Simulation summary

indium gallium zinc oxide (No. 160), gallium-site gold, ordered model, neutral / PBEsol / on-site force constant of Au along the softest direction: 6.8 eV/Å² / middle eigenvalue of the on-site force-constant matrix of Au: 29.2 eV/Å² / largest eigenvalue of the on-site force-constant matrix of Au: 36.2 eV/Å²
silicon, substitutional gold dopant, charge +1 / PBEsol (remark: rough, as its electronic state depends on the k-points; the force constants are rough; sensitive to a small gap between the defect's levels) / on-site force constant of Au along the softest direction: 8.1 eV/Å² / middle eigenvalue of the on-site force-constant matrix of Au: 8.1 eV/Å² / largest eigenvalue of the on-site force-constant matrix of Au: 13.7 eV/Å²